First-principles data

formula & symmetry & case & functional & remark & result \\
\hline
ZnKP & P$\bar{6}$m2, no. 187 & - & r2SCAN & - & theoretical energy band gap 1.21 eV \\
Rb2NbVS4 & P-6m2 & - & PBEsol & - & bulk modulus K 75 GPa \\
Si5Ge4Sn & Imm2 & +2.4% uniaxial strain along [001] & PET-OMat-S (machine-learned potential) & - & cell volume per atom 23.3 Å^3/atom \\
B$_{2}$Br$_{3}$I$_{3}$ & Pm, no. 6 & at 2 gigapascals & HSE06+D3 & - & theoretical E$_{g}$ (direct) 3.869 eV \\
CdPb$_{4}$Se$_{2}$Te$_{3}$ & R3m, no. 160 & - & LDA & doubtful: it includes the strain energy of another functional's geometry & formation energy from the elements -0.19 eV per atom \\
Ba4SbO6 & R-3c & - & r2SCAN & - & density of states within about 0.4 eV of the Fermi energy 0.222 states/eV per atom \\
Cr$_{2}$VTiN$_{4}$ & Pmmm, no. 47 & - & HSE06 & doubtful & magnetic moment per atom 0.46 μB per atom \\
AgAu2InBi2 & P-4m2 & - & PBEsol & - & density of states within about 0.2 eV of the Fermi energy 0.399 states/eV per atom \\
NiCaSi$_{2}$ & P6$_{3}$/mmc, no. 194 & +2% uniaxial strain parallel to [0001] & rev-vdW-DF2 & - & theoretical energy band gap 0.00 eV \\
InSb4Te7 & P-3m1 & +1.6% biaxial strain in the (0001) plane, other dimensions held & rev-vdW-DF2 & - & density of states within about 0.4 eV of the Fermi energy 0.285 states/eV per atom; strain energy 4.482 meV/atom; average in-plane stress (tensile positive) 1.311 GPa \\
ZnCu$_{2}$CdSc$_{4}$ & R$\bar{3}$m, no. 166 & (0001) plane strained biaxially by +0.75% & PBEsol & - & density of states within about 0.2 eV of the Fermi energy 0.885 states/eV per atom; strain energy 1.156 meV/atom; average in-plane stress (tensile positive) 1.333 GPa \\
GaNiF$_{5}$ & Immm, no. 71 & - & PBEsol & - & magnetic moment per atom 0.29 μB per atom \\
Hf2NbAl & Cmcm & -3% uniaxial strain along [001] & r2SCAN+SOC & - & density of states within about 0.2 eV of the Fermi energy 0.783 states/eV per atom \\
Au$_{6}$TaSb & P4/mmm, no. 123 & - & HSE12s & - & C$_{33}$ 131.5 GPa; C$_{44}$ 11.42 GPa; Poisson's ratio (Voigt–Reuss–Hill average) 0.481; longitudinal acoustic velocity (polycrystalline average) 2.873 km s⁻¹; shear sound speed (polycrystalline) 0.555 km s⁻¹; Θ$_{D}$ (elastic) 71.27 K \\
La3AsS3 & P21/m & +1.6% uniaxial strain along [001], other dimensions held & PBEsol & doubtful: the gap is so narrow that the bands may be inverted & electron effective mass m* 0.28 mₑ \\
Cu$_{2}$CaO$_{3}$ & Pmmn, no. 59 & -1.5% uniaxial strain parallel to [100] & HSE06 & - & theoretical energy band gap 0.00 eV \\